{"compound": "an adlayer of atomic P on Al/Cu-terminated η2-CuAl(001) (axes b < c < a)", "system": "1.23 nm² cell", "method": "rev-vdW-DF2", "remark": "not checked against measurements; the surface itself rearranges", "integral formation energy per adsorbate at 6.5 nm⁻², PH3(g)/H2(g) references [eV]": -0.87}
{"compound": "cubic VN (vanadium(III) nitride)", "space_group": "Fm-3m", "system": "in tension along [110], other stresses relaxed", "method": "RPBE", "remark": "the same calculation in r2SCAN missed its lab check; in r2SCAN the structure is unstable, or nearly so, even before it's strained; earlier instabilities weren't tested", "tensile σ_ideal (first true-stress peak) [GPa]": 47.7}